First-principles data

r²SCAN+rVV10 run on PdPtSe4 (space group P21/c, no. 14), +3% equibiaxial strain in (001) finished: lattice constant a = 5.907 Å, lattice constant b = 6.051 Å, lattice constant c = 7.595 Å, density = 7.555 g/cm³, mean distance to the nearest neighbour = 2.440 Å, shortest distance from Pd to its first shell of neighbours = 2.483 Å